Computed values

Ni3Fe (P63/mmc) / PET-OMat-S (machine-learned potential) / Debye characteristic temperature from elastic data: 478.3 K; vs measured: Ni3Fe (phase not stated): Debye temperature = 400 K (calorimetric, approximate value, specific heat)